First-principles data

Compound & Symmetry & System & Functional & Result \\
\hline
ZrSi2O6 & C222 & +2.4% biaxial strain in the (001) plane & GGA-PBEsol & mean electron effective mass 0.66 electron masses \\
Cd6ZnSeTe6 & Cm & - & Stillinger-Weber (force field) & lowest optical phonon at the zone centre (negative if imaginary) 47.79 cm⁻¹ \\